{"compound": "crystalline Ti3AlN4/a-ZrO2, interfacial oxygen 4.5 nm⁻²", "method": "r²SCAN with HSE06 band edges", "remark": "a learned potential made the glass; doubtful", "hole barrier [eV]": 3.249}
{"compound": "MoSe2(0001) covered by NbB(001)", "method": "r²SCAN+rVV10", "remark": "this method failed a lab check: work of separation", "work of separation [J/m²]": 1.04}
{"compound": "Fm-3m YB12(100) on Pca21 CoAsS(010)", "method": "r²SCAN+rVV10 with HSE06 band edges", "remark": "this method failed a lab check: a barrier's change between two metals on one substrate", "electron barrier [eV]": 0.53, "hole barrier [eV]": 1.25}
{"compound": "P-4m2 AlInAs2(001) [zincblende (100)] on F-43m GaAs(100), fit 2", "method": "r²SCAN+rVV10 with dielectric-dependent hybrid r²SCAN band edges", "remark": "not checked against measurements", "valence offset (film less substrate) [eV]": -0.22, "conduction offset (film less substrate) [eV]": 0.02}
{"compound": "F-43m BeTe(100) on F-43m AlAs(100), fit 2", "method": "HSE06", "valence offset (film less substrate) [eV]": 0.72}
{"compound": "P42/mnm TaO2(100) on P63/mmc AuSn(0001)", "method": "r²SCAN+rVV10", "shortest distance across [Å]": 2.58, "contact potential [eV]": -0.16}
{"compound": "NbAs(103) covered by RhTe(10-11)", "method": "r²SCAN+rVV10", "work of separation [J/m²]": 1.45, "shortest distance across [Å]": 2.33, "contact potential [eV]": -0.19}
{"compound": "P21/c La2SiO5(100) on Fm-3m HfO2(110)", "method": "r²SCAN+rVV10", "work of separation [J/m²]": 1.41, "shortest distance across [Å]": 2.06, "interface dipole [eV]": -0.76}
{"compound": "Ni3B/AlN(0001)", "method": "r2SCAN", "interface energy [J/m²]": 2.35}
{"compound": "CdSnP2(110) deposited on InGaAs2(100) [zincblende (110)]", "method": "HSE06", "remark": "not checked against measurements", "valence offset (film less substrate) [eV]": -0.44, "conduction offset (film less substrate) [eV]": 0.18}
{"compound": "In(001) covered by RuO2(100)", "method": "r²SCAN+rVV10", "work of separation [J/m²]": 1.74, "shortest distance across [Å]": 2.06, "contact potential [eV]": 1.65}
{"compound": "largely disordered BeRu/a-ZrO2, interfacial oxygen 4.5 nm⁻²", "method": "r²SCAN with HSE06 band edges", "remark": "a learned potential made the glass; doubtful", "hole barrier [eV]": 3.546}
{"compound": "Pnnm FeAs2(010) on R-3m RbTbSe2(10-14)", "method": "r²SCAN+rVV10", "work of separation [J/m²]": 0.43, "shortest distance across [Å]": 2.46, "interface dipole [eV]": 1.37}
{"compound": "Pt(111) on CeO2(111) (fluorite structure)", "method": "r²SCAN+rVV10", "spacing [Å]": 2.05}
{"compound": "P3221 SiO2(10-10) on P42/nmc ZrO2(100)", "method": "r²SCAN+rVV10 with HSE06 band edges", "valence offset (film less substrate) [eV]": 0.33, "conduction offset (film less substrate) [eV]": 2.50}
{"compound": "MoNi3/Cd2SeTe(110)", "method": "r2SCAN", "interface energy [J/m²]": 1.14}
{"compound": "Nb2O5(100) deposited on AlInN2(010) [wurtzite (10-10)]", "method": "r²SCAN+rVV10 with HSE06 band edges", "valence offset (film less substrate) [eV]": -1.40, "conduction offset (film less substrate) [eV]": 0.19}
{"compound": "SnSe/BiBrTe heterobilayer", "method": "r²SCAN+rVV10", "binding energy [meV/Å²]": 17.05, "spacing [Å]": 3.435, "interface dipole [eV]": 0.016}
{"compound": "Ta(110)/diamond-type C(110) stack", "method": "r²SCAN+rVV10 with HSE06 band edges", "electron barrier [eV]": 4.19}
{"compound": "Rh(100)–single-layer MoSSe (S side down) interface", "method": "r²SCAN+rVV10 with HSE06 band edges", "remark": "this method failed a lab check: a barrier's change between two contacts, against spectra", "electron barrier [eV]": 0.767, "hole barrier [eV]": 1.18}
{"compound": "Ta3Au on c-BN(110)", "method": "r2SCAN", "interface energy [J/m²]": 3.61}
{"compound": "CaBr2(110) deposited on Cu2CdSiS4(110)", "method": "r²SCAN+rVV10 with HSE06 band edges", "valence offset (film less substrate) [eV]": -2.02, "conduction offset (film less substrate) [eV]": 1.51}
{"compound": "Ir(001)/La2O3(0001) stack", "method": "r²SCAN+rVV10", "spacing [Å]": 1.95}
{"compound": "SnPO3F bilayer", "method": "r²SCAN+rVV10", "remark": "this method failed a lab check: normal stiffness", "normal stiffness [GPa/nm]": 65.7}